Simulation summary

With B3LYP, we obtain for Al₈Zn₁₅CdCu₈S₃₂ in I-4, #82 a net moment of 0.00 μB/atom.